Simulation summary

| crystal | system | functional | remark | ¹¹⁵In quadrupolar coupling constant C_Q [MHz] | electric-field-gradient (EFG) asymmetry η |
|---|---|---|---|---|---|
| amorphous-phase InGaZnO₄ | In atom (with a share of the trapped electrons; neighbours O at 2.03, 2.13, 2.44 and 2.56 Å; nearest metal In at 2.98 Å; 3.06 Å from the defect) at interstitial H (charge -1; as a hydroxyl; nearest metals Zn at 2.4 Å, Zn at 2.4 Å, Zn at 2.4 Å, Zn at 2.9 Å and Zn at 3.0 Å) | LAK on r2SCAN geometries | such values missed their lab check, which had only other elements; a learned potential made the glass; metals trap two of the electrons, and in HSE06 such forms are almost never as stable as charge +1; includes a lasting rearrangement of the glass; the sign means little, as η is near 1 | -421 | 0.92 |